Simulation summary

1. TiSiC2 (#186), (11-20) facet, 6.5 Å slab: PET-OMat-S+D3(BJ) (machine-learned potential) surface energy 2.27 J/m2
2. RbKZn2F6 (#225): HSE06 hybrid DFT calculated band gap 6.05 eV
3. hexagonal Lu2O3, (0001) facet, 17.3 Å slab: DFT (PBEsol) ionization energy 6.51 eV
4. Ti3Co3GeSi2 (P-62m): PET-OMat-S (machine-learned potential) energy of formation -0.71 eV/atom
5. LaP3O9 (#20), O-site N (site 4 of 5), 1 in every 18 substituted: PBEsol+D3 (remark: doubtful: differences from other cells or methods may come from unequal k-meshes, smearings or other settings) largest spin moment on one atom 0.805 μB
6. Cd3ZnS2Se2 (#8), (010) facet, 8.4 Å slab: DFT-LDA ionization energy 5.96 eV
7. zinc-blende InN, (110) facet, 10.7 Å slab: RPBE electron affinity 4.61 eV; vs observed: InN (P63mc): electron affinity = 5.8 eV (approximate)
8. InHF2 (#123), neutral missing H atom, 32 atoms/cell: DFT (PBE) calculated widest gap near the Fermi level 1.438 eV, calculated gap between filled and empty levels 0.000 eV